Within r2SCAN, Al substituting for Ga in Mg14InGa in P4/mmm (1 in 4) is found to have an energy of substitution of 0.3 eV. Cl substituting for F (2-fold site) in PdAgF4 in C2/c (1 in 16) was studied in HSE06 (remark: doubtful: it includes the strain energy of another functional's geometry), where its energy of substitution equals 0.1 eV. Within rev-vdW-DF2, Ir_{Si} in 1T-SiTe2 in #164 (site fraction 1/9) (remark: doubtful: two programs disagree under rev-vdW-DF2) is found to have an energy of substitution of -1.4 eV. Within LDA, Pb_{Ge} in tetragonal GeO8Zr3 in #121 (site fraction 1/4) (remark: doubtful: it includes the strain energy of another functional's geometry) is found to have an energy of substitution of 3.5 eV.